crystal & space group & functional & remark & result \\
\hline
Sr₂RhSi & R3m & r²SCAN+rVV10 & metallic, and in good metals electrons carry most of the heat & B/G ratio 3.49; longitudinal sound velocity 3.31 km/s; vt 1.51 km/s; average sound velocity 1.70 km/s; Debye characteristic temperature 160 K; minimum lattice thermal conductivity 0.35 W/(m K) \\
Ru3Ir5 & I-4m2 & r2SCAN meta-GGA & - & CIE 1976 lightness 89; colour parameter a* 1; b* 0.00; CIE 1976 a,b chroma 1 \\
K₄Li₂TiGe₄O₁₃ & P4nc & r2SCAN meta-GGA & - & r2SCAN band gap without spin-orbit coupling 4.34 eV \\
LaGdO₂Cl₂ & P4mm & r²SCAN shifted to the HSE06 gap & - & ordinary refractive index at 589 nm 2.01; RI at 589 nm (along c) 1.98 \\
CuAu₂ & I4/mmm & r2SCAN meta-GGA & - & ρλ figure of merit along the worst transport axis 9.27 ×10⁻¹⁶ Ω m² \\
AlSiAsS & P3m1 & r²SCAN+rVV10 & - & ab-plane hole mass 2.8 m_0; c-axis hole mass mh,c 0.21 m_0 \\
NaSm2CuS4 & Cmcm & r2SCAN meta-GGA & - & shortest Cu–S bond length 2.33 Å; shortest Sm–S bond length 2.75 Å; shortest Na–S bond length 2.99 Å \\
YAu₈Al₂ & C2/m & r2SCAN meta-GGA & - & ρλ figure of merit along the worst transport axis 27.0 ×10⁻¹⁶ Ω m² \\